First-principles data

At the r2SCAN+U+rVV10 level, RbFe$_{2}$AuI$_{8}$ [C2/m, No. 12] shows a Fe-projected spin moment magnitude from a calculation with spin-orbit coupling of 3.69 Bohr magnetons.

At the r2SCAN level, BaSn2F6 [C2/c] shows a single-crystal elastic constant C46 of -6.2 GPa.

According to r2SCAN, Ba2Pd5B4 [C2/m] has an average interband dielectric loss factor ε″ over the 800–2500 nm band of 13.

According to r2SCAN, CaIrGa3Al [Pmma] has a real part of the dielectric function at 633 nm of 19 and an imaginary relative permittivity (2nk) at 633 nm of 30.

According to r2SCAN, K5TaO4Cl2 [Amm2] has a cohesive energy including spin-orbit coupling of 4.47 eV/atom.

At the r2SCAN+rVV10 level, CH$_{6}$GeI$_{3}$N$_{3}$ [P2$_{1}$/c, No. 14] shows a density of states effective mass for electrons of 1.8 mₑ, an effective conduction band density of states (300 K) of 6e+19 cm^-3, a CB1–CB2 separation of 0.00 eV, a m$_{h}$* of 2.3 mₑ, a m$_{h}$* (DOS) of 3.4 mₑ and an effective density of states at the valence band edge at 300 K of 1.5e+20 cm^-3.

According to r2SCAN, Co$_{12}$Ge$_{4}$C [P4/mmm, No. 123] has a μ_C of -0.05 Bohr magnetons.

According to r2SCAN, CrPd$_{3}$Au$_{2}$ [Cmmm, No. 65] has a single-crystal elastic constant C44 of 68.8 GPa, a single-crystal elastic constant C55 of 79.6 GPa and a single-crystal elastic constant C66 of 63.0 GPa.